DFT results

## Sr2RuH6 (Fm-3m)
HSE06 results
lattice constant a: 7.580 Å
density: 4.307 g/cm³
mean distance to the nearest neighbour: 1.931 Å
shortest distance between two atoms: 1.716 Å
experiment: a = 7.6 Å (fluorite-type metal lattice, X-ray powder diffraction), density 4.25 g/cm³ (fluorite-type metal lattice)

## ordered Zr0.5Ti0.5MoC2 (P-1), Ta replacing Zr (Ta_Zr), substituted fraction x = 1/4
r²SCAN results
lattice constant a: 3.100 Å
lattice constant b: 5.412 Å
lattice constant c: 5.446 Å
mean distance from the doped site to its 6 nearest neighbours: 2.212 Å
change in volume per atom: -0.976 %

## InGa2AlSb4 (P-42m), Sn substituting for Ga, 1 in 8
r²SCAN results
lattice constant a: 6.298 Å
lattice constant c: 6.292 Å
mean distance from the doped site to its 4 nearest neighbours: 2.871 Å
change in volume per atom: 2.234 %

## NbTi3O8 (Immm)
r²SCAN results
lattice constant a: 5.962 Å
lattice constant b: 6.565 Å
lattice constant c: 6.612 Å

## Ge2Si9C (Cm), Ga replacing Si (Ga_Si) (site 3 of 5), substituted fraction x = 1/36
r²SCAN results
lattice constant a: 6.500 Å
lattice constant b: 11.23 Å
lattice constant c: 6.509 Å
mean distance from the doped site to its 4 nearest neighbours: 2.363 Å
change in volume per atom: 0.252 %

## ordered In0.4Ga0.6As0.2Sb0.8 (R3m)
r²SCAN results
lattice constant a: 4.393 Å
lattice constant c: 53.89 Å
density: 5.535 g/cm³
mean distance to the nearest neighbour: 2.633 Å
shortest distance between two atoms: 2.460 Å

## corundum-type In2O3 (R-3c), Te substituting for In, 1 in 16
r²SCAN results
lattice constant a: 5.559 Å
lattice constant c: 14.54 Å
mean distance from the doped site to its 6 nearest neighbours: 2.191 Å
change in volume per atom: 1.694 %

## BaCuSn (P63/mmc)
r²SCAN results
lattice constant a: 4.506 Å
lattice constant c: 10.31 Å